We ran DFT-HSE06 on Ca3Al2O6 (tricalcium aluminate) in R3c, no. 161 and found that its formation energy is -3.08 eV per atom. Measurements on Ca3Al2O6 (Pa-3) find a formation enthalpy of -3561 kJ/mol, or -3.355 eV/atom (298 K).
When BiZnO3 in R3 is calculated with strained cells' stresses (r²SCAN), the longitudinal modulus, as AMSET was given it is 176 GPa.
When Cd5Te4S in R3m is calculated with DFT-r2SCAN, the density is 5.54 g/cm³, the energy above competing phases is 32 meV/atom and the cohesive energy is 2.32 eV/atom.
When Ge5Se6 in C2/m, no. 12 is calculated with r²SCAN+rVV10, the formation energy is -0.17 eV per atom.
We ran harmonic phonons in HSE06 (as a correction to r²SCAN's) on Sr6CdHf(BO3)6 in R-3 and found that its mean phonon frequency by HSE06 is 463 cm⁻¹, its zero-point energy by HSE06 is 86.2 meV per atom, its lowest phonon among the waves that double the cell (negative if imaginary) by HSE06 is 53 cm⁻¹, its top of the phonon spectrum by HSE06 is 1395 cm⁻¹, its root-mean-square displacement of Sr along one axis at 0 K by HSE06 is 0.0428 Å and its mean force constant of Sr by HSE06 is 105.4 N/m.
We ran r²SCAN+U on CrTaO4 (chromium tantalate) in I4_1md, no. 109 and found that its lowest optical vibration at Γ is 113 cm⁻¹.
When La4O4Se3 in Amm2, no. 38 is calculated with r²SCAN+rVV10, the density is 6.19 g/cm³, the energy above competing phases is -36 meV/atom and the cohesive energy is 6.47 eV/atom. When La4O4Se3 (Amm2) is measured, the density is 6.18 g/cm³ (X-ray density).
When ilmenite-type ZnGeO3 in R-3 is calculated with an optimally tuned hybrid (PBE-based, with a spin-orbit correction), the calculated excess of the least direct gap over the band gap, by the optimally tuned hybrid is 0.19 eV.
We ran DFT-r2SCAN on BaMg2 in P6_3/mmc, no. 194 and found that its magnetic moment is 0.00 μB per atom.
When BaFSbSe2 in P-1, no. 2 is calculated with r²SCAN+rVV10, the bulk modulus is 27 GPa.
We ran r²SCAN+rVV10 on BaAlGeF in P4/nmm and found that its transmittance of daylight through a film 10 nm thick is 55 %, its plasmonic quality −ε1/ε2 at 633 nm is 0.00, its reflectance at 633 nm is 31 %, its contrast of the reflectance between polarisations at 633 nm is 5 points, its mean ε2 of the transitions between bands from 800 to 2500 nm is 2.1 and its mean absorption of a small sphere in water from 700 to 1350 nm is 1.35 μm² per μm³.
We ran r²SCAN, with independent particles on Cu6MnPd12 in R-3, no. 148 and found that its film's extinction coefficient k at 193 nm is 1.54 and its film's refractive index n at 193 nm is 0.98.
When Ni2Sc2Tl in P4/mbm, no. 127 is calculated with DFT-r2SCAN, the formation energy is -0.43 eV per atom.
We ran DFT-r2SCAN on a (211)-oriented Ga2Ta3 surface in P4/mbm, no. 127 and found that its surface energy is 2.42 J/m².
We ran r²SCAN+rVV10 on CeS7Sr3 in Imm2, no. 44 and found that its formation energy is -1.92 eV per atom.
When N4Nb3Ti in Pm-3m, no. 221 is calculated with DFT-r2SCAN, the density is 7.60 g/cm³, the energy above competing phases is 178 meV/atom, the cohesive energy is 6.70 eV/atom and the states at Fermi level is 0.46 per eV per atom.
When a (11-1)-oriented CrGaO3 surface in C2/c, no. 15 is calculated with r²SCAN+U, the surface energy is 1.41 J/m².
When Ga5P3Se3 in Cc is calculated with DFT-r2SCAN, the electronic permittivity by r2SCAN is 8.23.
We ran DFT-r2SCAN on a (101)-oriented Hf3P surface in P4_2/n, no. 86 and found that its surface energy is 2.12 J/m².
When Ga2Ge2Se5 in Pna2_1, no. 33 is calculated with Boltzmann equation in r²SCAN, the share of the lattice thermal conductivity that is tunnelling between modes at 300 K by the Boltzmann equation in r2SCAN is 6.43 %, the ratio of the lattice thermal conductivity in r2SCAN at 300 K in the best direction to that in the worst is 1.68, the lattice thermal conductivity in r2SCAN at 300 K in the worst direction is 1.53 W/(m K), the mean width of the phonons, as a share of their frequency, in r2SCAN at 300 K is 1.1 % and the mean lattice thermal conductivity at 300 K by the Boltzmann equation in r2SCAN is 2.07 W/(m K).
When Zr5Sn3Si in P63/mcm is calculated with r²SCAN+rVV10, the density is 7.35 g/cm³, the energy above competing phases is -50 meV/atom, the cohesive energy is 5.83 eV/atom and the states at Fermi level is 0.51 per eV per atom.
We ran r²SCAN, from the Fermi surface on LiN4Ti4 in I4/m, no. 87 and found that its mean plasma frequency is 4.45 eV.
We ran DFT-r2SCAN on BeFe2 in I4/mcm, no. 140 and found that its bulk modulus is 154 GPa.
We ran isotropic Eliashberg theory in r²SCAN on Mg5Y3 in Cmmm, no. 65 and found that its superconducting temperature by isotropic Eliashberg theory is 0.0 K.
When CuO8W2Zn in P1, no. 1 (gap: HSE06, wavelength: 589, thickness: 100) is calculated with r²SCAN+U with independent particles and HSE06's gap, at 589 nm, the refractive index at 589 nm, if that lies below the direct gap is 2.20 and the birefringence at 589 nm, if that lies below the direct gap is 0.195.
When Th2Hg3Sn3 in Pmmm (spin-orbit: if heavy) is calculated with the Boltzmann equation for a metal (on r²SCAN's electron-phonon coupling, with PBEsol's spin-orbit correction), the phonon-limited resistivity at 300 K in r2SCAN, with any correction for spin-orbit coupling is 33.29 μΩ cm, the phonon-limited resistivity at 300 K along the best direction in r2SCAN, with any correction for spin-orbit coupling is 31.79 μΩ cm, the ratio of the highest to the lowest resistivity by direction in r2SCAN, with any correction for spin-orbit coupling is 1.12, the mean free path of electrons at 300 K in r2SCAN, with any correction for spin-orbit coupling is 4.7 nm, the Drude lifetime of the electrons at 300 K is 5.92 fs and the resistivity at 300 K of a square wire 8 nm wide in r2SCAN, with any correction for spin-orbit coupling is 46.7 μΩ cm.
We ran r²SCANh on BaO3Sr2 in P-3m1, no. 164 and found that its calculated band gap is 3.95 eV.
We ran DFT-r2SCAN on Cu3Ru4O12 in Im-3 and found that its calculated band gap is 0.00 eV.
We ran AMSET without the carriers' screening of phonons (r²SCAN's bands fitted to HSE06's, with spin-orbit coupling) on Ga2PSb in I-42d, no. 122 and found that its rate at which polar phonons scatter electrons in the pure crystal at 600 K is 17.0 per ps.
When the (011) surface of CuCdGaS3 in C2221 is calculated with r²SCAN+rVV10, the ionization energy is 5.52 eV.
When AsGePSnZn in P1, no. 1 is calculated with DFT-HSE06, the calculated band gap is 0.39 eV.
We ran DFT-r2SCAN on FO7RuTa2 in Cmmm, no. 65 and found that its formation energy is -2.49 eV per atom.